Cs₂TlSc₃F₁₂ (cesium thallium scandium fluoride) [R3̄m] | DFT (r2SCAN) | mean Bader basin volume (Cs) 40.1 Å³ | mean Bader basin volume (Tl) 28.5 Å³ | mean Bader basin volume (Sc) 8.1 Å³ | mean Bader basin volume (F) 16.9 Å³
Sr₅Ca₅Sb₆ (strontium calcium antimonide) [Amm2] | r2SCAN+rVV10 | mean Bader basin volume (Sr) 23.2 Å³ | mean Bader basin volume (Ca) 16.2 Å³ | mean Bader basin volume (Sb) 52.8 Å³
TaC₂H₆SeCl₅ [Cmc2₁] | r2SCAN+rVV10 | mean Bader basin volume (Ta) 11.2 Å³ | mean Bader basin volume (C) 11.4 Å³ | mean Bader basin volume (H) 6.3 Å³ | mean Bader basin volume (Se) 27.5 Å³ | mean Bader basin volume (Cl) 30.7 Å³
NiTiF6 [Fm-3m] | r2SCAN+U | mean Bader basin volume (Ni) 8.7 Å³ | mean Bader basin volume (Ti) 6.4 Å³ | mean Bader basin volume (F) 15.0 Å³
ZrNi₄Ru intermetallic [F4̄3m] | DFT (r2SCAN) | mean Bader basin volume (Zr) 12.3 Å³ | mean Bader basin volume (Ni) 11.6 Å³ | mean Bader basin volume (Ru) 17.2 Å³
Ba7PS5 [Cmcm] | r2SCAN+rVV10 | mean Bader basin volume (Ba) 30.0 Å³ | mean Bader basin volume (P) 47.1 Å³ | mean Bader basin volume (S) 36.9 Å³
Fe₆Ge₂P [P6̄2m] | DFT (r2SCAN) | mean Bader basin volume (Fe) 10.8 Å³ | mean Bader basin volume (Ge) 14.8 Å³ | mean Bader basin volume (P) 13.0 Å³
CsLiMg₂Cl₆ (cesium lithium magnesium chloride) [C2/c] | r2SCAN+rVV10 | mean Bader basin volume (Cs) 38.3 Å³ | mean Bader basin volume (Li) 3.7 Å³ | mean Bader basin volume (Mg) 5.9 Å³ | mean Bader basin volume (Cl) 36.3 Å³
Br₃IRb₄ [Cmmm] | r2SCAN+rVV10 | mean Bader basin volume (Rb) 30.0 Å³ | mean Bader basin volume (I) 61.0 Å³ | mean Bader basin volume (Br) 50.0 Å³
Zr₅Al intermetallic [Cmmm] | DFT (r2SCAN) | mean Bader basin volume (Zr) 21.3 Å³ | mean Bader basin volume (Al) 24.7 Å³
Ca₂Zn₃Sn intermetallic [Fmmm] | DFT (r2SCAN) | mean Bader basin volume (Ca) 14.5 Å³ | mean Bader basin volume (Zn) 23.6 Å³ | mean Bader basin volume (Sn) 35.4 Å³
Ba₂Pd₄InAs₃ (barium palladium indium arsenide) [P4̄m2] | DFT (r2SCAN) | mean Bader basin volume (Ba) 24.7 Å³ | mean Bader basin volume (Pd) 20.7 Å³ | mean Bader basin volume (In) 20.3 Å³ | mean Bader basin volume (As) 21.8 Å³
MnP-type RhSb | DFT (r2SCAN) | mean Bader basin volume (Rh) 17.6 Å³ | mean Bader basin volume (Sb) 19.6 Å³
CeRhPbH2 [P63/mmc] | DFT (r2SCAN) | mean Bader basin volume (Ce) 21.1 Å³ | mean Bader basin volume (Rh) 20.7 Å³ | mean Bader basin volume (Pb) 24.4 Å³ | mean Bader basin volume (H) 6.3 Å³
Ge₂HgO₈Ra₃ [P3̄m1] | DFT (r2SCAN) | mean Bader basin volume (Ra) 27.2 Å³ | mean Bader basin volume (Hg) 17.0 Å³ | mean Bader basin volume (Ge) 7.9 Å³ | mean Bader basin volume (O) 15.5 Å³
LiNO₃·3H₂O [Cmcm] | r2SCAN+rVV10 | mean Bader basin volume (Li) 2.9 Å³ | mean Bader basin volume (N) 5.9 Å³ | mean Bader basin volume (H) 1.9 Å³ | mean Bader basin volume (O) 16.8 Å³
ScCo₅Ga₇ intermetallic [Imm2] | DFT (r2SCAN) | mean Bader basin volume (Sc) 11.2 Å³ | mean Bader basin volume (Co) 12.7 Å³ | mean Bader basin volume (Ga) 14.5 Å³
S₂Sc₆SiTe₃ [C2/m] | DFT (r2SCAN) | mean Bader basin volume (Sc) 11.8 Å³ | mean Bader basin volume (Si) 30.7 Å³ | mean Bader basin volume (Te) 36.1 Å³ | mean Bader basin volume (S) 26.6 Å³
Sr₄NiRuO₈ (strontium nickel ruthenium oxide) [Cmmm] | r2SCAN+U | mean Bader basin volume (Sr) 16.2 Å³ | mean Bader basin volume (Ni) 7.3 Å³ | mean Bader basin volume (Ru) 9.4 Å³ | mean Bader basin volume (O) 13.3 Å³
RbZnIn₂Br₅ (rubidium zinc indium bromide) [I4/mcm] | r2SCAN+rVV10 | mean Bader basin volume (Rb) 27.5 Å³ | mean Bader basin volume (Zn) 13.4 Å³ | mean Bader basin volume (In) 28.5 Å³ | mean Bader basin volume (Br) 36.1 Å³
Fr₂CaSnCl₆ (francium calcium tin chloride) [Fm3̄m] | r2SCAN+rVV10 | mean Bader basin volume (Fr) 44.5 Å³ | mean Bader basin volume (Ca) 12.7 Å³ | mean Bader basin volume (Sn) 20.9 Å³ | mean Bader basin volume (Cl) 34.3 Å³
CsNaZrCl₆ (cesium sodium zirconium chloride) [P3̄1c] | r2SCAN+rVV10 | mean Bader basin volume (Cs) 39.1 Å³ | mean Bader basin volume (Na) 9.0 Å³ | mean Bader basin volume (Zr) 11.6 Å³ | mean Bader basin volume (Cl) 34.9 Å³
Fe₂Li₂O₁₁Si₄ [P1̄] | r2SCAN+U | mean Bader basin volume (Li) 3.4 Å³ | mean Bader basin volume (Fe) 9.9 Å³ | mean Bader basin volume (Si) 2.8 Å³ | mean Bader basin volume (O) 15.6 Å³
MgNiO₂ (magnesium nickel oxide) [R3̄m] | r2SCAN+U | mean Bader basin volume (Mg) 4.4 Å³ | mean Bader basin volume (Ni) 8.5 Å³ | mean Bader basin volume (O) 12.0 Å³
Ba₂Al₃ intermetallic [C2/c] | DFT (r2SCAN) | mean Bader basin volume (Ba) 31.6 Å³ | mean Bader basin volume (Al) 31.2 Å³
Zr4Ge3Si [Pm] | DFT (r2SCAN) | mean Bader basin volume (Zr) 15.4 Å³ | mean Bader basin volume (Ge) 21.8 Å³ | mean Bader basin volume (Si) 21.0 Å³
LaPd₂Al₂ intermetallic [I4/mmm] | DFT (r2SCAN) | mean Bader basin volume (La) 22.2 Å³ | mean Bader basin volume (Pd) 29.0 Å³ | mean Bader basin volume (Al) 9.5 Å³
CaInBi intermetallic [Cmcm] | r2SCAN+rVV10 | mean Bader basin volume (Ca) 16.0 Å³ | mean Bader basin volume (In) 30.5 Å³ | mean Bader basin volume (Bi) 49.9 Å³
K₂AgSnBr₆ (potassium silver tin bromide) [I4/m] | r2SCAN+rVV10 | mean Bader basin volume (K) 24.5 Å³ | mean Bader basin volume (Ag) 18.5 Å³ | mean Bader basin volume (Sn) 18.5 Å³ | mean Bader basin volume (Br) 38.6 Å³
Mo₂O₉PrSb [C2/c] | DFT (r2SCAN) | mean Bader basin volume (Pr) 16.8 Å³ | mean Bader basin volume (Mo) 11.1 Å³ | mean Bader basin volume (Sb) 23.1 Å³ | mean Bader basin volume (O) 17.0 Å³
ScRuSn intermetallic [P4/nmm] | DFT (r2SCAN) | mean Bader basin volume (Sc) 12.1 Å³ | mean Bader basin volume (Ru) 20.5 Å³ | mean Bader basin volume (Sn) 28.9 Å³
ZrNiGe (zirconium nickel germanide) [P2₁/m] | DFT (r2SCAN) | mean Bader basin volume (Zr) 14.0 Å³ | mean Bader basin volume (Ni) 13.9 Å³ | mean Bader basin volume (Ge) 18.6 Å³